DFT results

When Y(Nb) in NbSi₃C₄ in P3m1 (1 out of 4) is calculated with r2SCAN+rVV10, the DOS near E_F (about ±0.4 eV) is 0.184 states/eV per atom.

When I substituting for Te (site 1 of 4) in WTe2 in Pmn21 (12.5% I) is calculated with PBE, the DOS near E_F (about ±0.4 eV) is 0.303 states/eV per atom.

We ran PBEsol+U on Oᵢ (q = 0) in Ba₂NbTiO₆ in P4/mmm (cell size N_atoms = 30) (remark: doubtful) and found that its DOS near E_F (about ±0.4 eV) is 0.101 states/eV per atom.

We ran PBEsol on Co(Ni) in Pt₃NiAl₄ in R3 (1 out of 4) (remark: doubtful) and found that its DOS near E_F (about ±0.4 eV) is 0.273 states/eV per atom.

We ran r2SCAN on MgCu₄Sn in F4̄3m and found that its DOS near E_F (about ±0.4 eV) is 0.180 states/eV per atom.

We ran LDA on Oᵢ (q = 0) in TaMoSe₃Te in P3m1 (cell size N_atoms = 24) (remark: doubtful: the average over energy may be far from the value at the Fermi level itself, and can even change the other way) and found that its DOS near E_F (about ±0.4 eV) is 0.437 states/eV per atom.

We ran PBEsol on Zn(Tl) in Li₄La₂TlIn in R3̄m (1 out of 4) and found that its DOS near E_F (about ±0.4 eV) is 0.444 states/eV per atom.

We ran SCAN on Bi(Te) in moncheite (PtTe₂) (1 out of 18) and found that its DOS near E_F (about ±0.4 eV) is 0.340 states/eV per atom.

We ran r2SCAN on LaFeO₃ in R3̄c and found that its DOS near E_F (about ±0.4 eV) is 0.333 states/eV per atom, its spin polarization P close to the Fermi level is -39.91 % and its maximum spin magnetic moment on a single atom is 3.542 μB. As measured, LaFeO3 (Pnma) has an ordered moment of 4.6 μB (for Fe).

We ran PBEsol on a neutral C-on-B antisite in MgBC in P-6m2 (36-atom cell) and found that its DOS near E_F (about ±0.4 eV) is 0.173 states/eV per atom.

When Cl substituting for S (next to 3 Mo) in TiMoS4 in P-6m2 (25% Cl) is calculated with PBE+D3(BJ) (remark: doubtful), the DOS near E_F (about ±0.4 eV) is 0.600 states/eV per atom.

When Zn substituting for Al (next to 8 Al and 4 W) in WMoCuAl5 in P4/mmm (1 in 20) is calculated with PBEsol, the DOS near E_F (about ±0.4 eV) is 0.174 states/eV per atom.

When Cu(Si) in NaAlSi in Cmme (biaxial ε_∥ = -1% on (110), doping level 1/8) is calculated with PBE, the DOS near E_F (about ±0.4 eV) is 0.223 states/eV per atom.

We ran SCAN on LaCo₂Ni₂Zn in Ama2 and found that its DOS near E_F (about ±0.4 eV) is 0.690 states/eV per atom, its spin polarization P close to the Fermi level is -44.31 % and its maximum spin magnetic moment on a single atom is 1.545 μB.

We ran vdW-DF-cx on LiCdC₁₂ in P6/mmm and found that its DOS near E_F (about ±0.4 eV) is 0.128 states/eV per atom.

We ran r2SCAN on P(Sb) (site 3 of 6) in Ga₇AsSb₆ in Cm (1 out of 18) (remark: doubtful) and found that its DOS near E_F (about ±0.4 eV) is 0.022 states/eV per atom.

We ran r2SCAN on HfW₅N₆ in P3̄1m and found that its DOS near E_F (about ±0.4 eV) is 0.417 states/eV per atom.

We ran r2SCAN on O(C) (next to 6 Ta) in HfTaAlC in P3̄m1 (1 out of 8) and found that its DOS near E_F (about ±0.4 eV) is 0.335 states/eV per atom.

When v(Ni) (q = 0) in MoNiSi in F4̄3m (cell size N_atoms = 24) is calculated with LDA, the DOS near E_F (about ±0.4 eV) is 0.952 states/eV per atom, the total magnetization of the cell is 0.000 μB and the maximum spin magnetic moment on a single atom is 0.000 μB.

When a neutral Ru-on-Ir antisite (next to 7 Al and 1 Ru) in MoRu2Ir2Al4 in P3m1 (36-atom cell) is calculated with PBEsol, the DOS near E_F (about ±0.4 eV) is 0.740 states/eV per atom.

When Fe₃CoNi₂ in P4/mmm (biaxially strained by +1% in the (001) plane) is calculated with PBEsol, the DOS near E_F (about ±0.4 eV) is 0.989 states/eV per atom, the spin polarization P close to the Fermi level is -45.35 % and the maximum spin magnetic moment on a single atom is 2.707 μB.

When Ge(Si) in Pt₂Si in I4/mmm (1 out of 8) is calculated with LDA (VWN), the DOS near E_F (about ±0.4 eV) is 0.265 states/eV per atom.

When Pb(Sb) in rhombohedral Sb (1 out of 32) is calculated with PBE (remark: doubtful), the DOS near E_F (about ±0.4 eV) is 0.204 states/eV per atom.

When Zn(Si) (site 3 of 4) in TiVSi₄ in P2₁/m (dopant: Zn, 6.25%) is calculated with PBEsol, the DOS near E_F (about ±0.4 eV) is 0.395 states/eV per atom.